| compound | system | functional | remark | log10 of the W(110)/Si$_{3}$N$_{4}$ uptake rate ratio at 150 °C | log10 of the W(110)/Si$_{3}$N$_{4}$ uptake rate ratio at 250 °C | log10 of the W(110)/Si$_{3}$N$_{4}$ uptake rate ratio at 350 °C |
|---|---|---|---|---|---|---|
| bare W(110) against amorphous Si$_{3}$N$_{4}$ having 4.3 NH$_{2}$ and 4.3 NH sites per nm² | initial uptake of tetrakis(ethylmethylamido)hafnium after the inhibitor aniline (100 Pa; a full layer wherever it stays), precursor at 10 Pa | transition-state theory on r²SCAN+rVV10 (no better than guessing on published processes) | this method missed its lab check on sticking probabilities; first steps on ideal surfaces, not a film's selectivity; one patch of a glass that a learned potential made; the slab has a lower form; this approach missed its lab check on selectivity; uptake on W(110) is rough | -1.8 | -2.1 | -2.2 |